With a dielectric-dependent hybrid with spin–orbit coupling, we obtain for the SrSn0.25Zr0.75O3/BaSnO3 heterojunction on a (001) BaSnO3 substrate a valence-band offset (SrSn0.25Zr0.75O3 minus BaSnO3) of -0.032 eV, a calculated band gap of SrSn0.25Zr0.75O3 of 6.146 eV and a calculated band gap of BaSnO3 of 3.031 eV.